DFT results

Q: What does r2SCAN with semicore states give for an O atom (bonded to 1 Ga and 2 Zn at 1.79 to 1.93 Å) in InGaZnO₄ in the amorphous state (defect-free, quenched sample 5) (remark: such values missed their lab check; a learned potential made the glass)?
A: The ¹⁷O quadrupolar coupling constant C_Q is 4.04 MHz.